* aqueous silicon oxynitride etch step in which water breaks the Si-O bond of the model cluster Si(NH2)(OH)2-OSiH3 with the help of NH3, 3 further explicit waters, etchant at 1 mol/L, an alternative to the lowest path found, associative path: LC-ωPBE-D3(BJ)/SMD//B3LYP-D4 (remark: this method missed its lab check) effective activation Gibbs energy at 25 °C (maximum rise above the lowest preceding minimum, reactants included) 63.8 kJ mol⁻¹
* polar o-HfO2 co-doped on the cation sublattice with Si (3.12%) and Ti (3.12%), stress-free, one quasi-random Hf30SiTiO64 cell, uniform polarization reversal with oxygen crossing the cation planes, through Pbcm: DFT-PBEsol (remark: the same calculation in r2SCAN+rVV10 missed its lab check; real films switch at far lower fields) homogeneous-switching coercive field from the path's steepest slope, forward 17.7 MV/cm, intrinsic E_c from the steepest slope of the path (backward) 20.2 MV/cm
* alpha-Al2O3, zinc-vacancy pair (Zn_Al–V_O), charge +2, spin 1/2, about C1 symmetry, nucleus: Al with 6 O at 1.84 to 2.00 Å, 1.87 Å from the atom with the most spin: r2SCAN on HSE06 geometries (remark: the isotropic part lacks core polarization) isotropic component of the aluminum-27 hyperfine interaction -9.75 MHz, b(²⁷Al) = (A_∥ − A_iso)/2 -0.39 MHz
* P6₃mc phase of ZnO with 1.39% of its zinc atoms replaced by manganese (5.9×10²⁰ cm⁻³), periodic array of neutral dopants, at the undoped r2SCAN lattice, no spin-orbit coupling: TASK on r2SCAN geometries (remark: not checked against measurements) mean energy of the majority-spin Mn d level in the valence band above the valence band edge -0.14 eV, bottom of the majority-spin Mn d level in the valence band (above the valence band edge) -0.22 eV, maximum energy of the majority-spin Mn d level in the valence band, relative to the valence band maximum -0.11 eV, occupation of the Mn d state in the valence band, majority-spin channel 100 %, share on Mn of the majority-spin Mn d level in the valence band 36 %
* In dangling bond (backed by two As and two O) with added Cl near the interface of Al2O3 on In-terminated InAs(001), 1.0 Å into the InAs from interface 1, the upper cation-terminated (001) face of InAs against Al2O3: HISS (remark: one site in one model; shallow levels aren't counted; a lower structure may be missing; the passivant also bonds to other atoms; includes a wider rearrangement of the stack) charge state stable throughout the band gap of InAs 0.00 e
* breaking of the Si–H bond in SiH(OH)2-H by aqueous HF2⁻, 3 further explicit waters, etchant at 1 mol/L, associative path: ωB97M-V/SMD//B3LYP-D4 (remark: this method missed its lab check) effective activation Gibbs energy at 25 °C (maximum rise above the lowest preceding minimum, reactants included) 53.4 kJ mol⁻¹, log10 k (Eyring, per bond, k in s⁻¹, 25 °C, 1 M etchant) 3.4, dilute-limit log k at 25 °C (k = second-order Eyring rate constant per bond in M⁻¹ s⁻¹) 3.4
* β-Ga2O3 (C2/m), iron-indium pair (Fe_Ga–In_Ga), charge 0, spin 5/2, on the Ga site with 6 O at a mean 2.00 Å and the Ga site with 6 O at a mean 2.00 Å, about C1 symmetry, nucleus: O with 2 Ga at 1.83 to 1.94 Å and 1 Fe at 1.95 Å, 1.95 Å from the atom with the most spin: r2SCAN on HSE06 geometries (remark: in a test radical the isotropic part was over 25% off the all-electron value) Fermi contact hyperfine coupling a_iso of ¹⁷O -15.9 MHz, anisotropic ¹⁷O hyperfine coupling constant b (A∥ = a + 2b) -2.59 MHz
* reaction of RhF6(g) with 3/2 Al(CH3)3(g) to form Rh(s), 3/4 Al(CH3)2F(g), 3/4 AlF3(g) and 3 CH3F(g): CCSD(T) with measured sublimation enthalpies 298 K reaction enthalpy -13.04 eV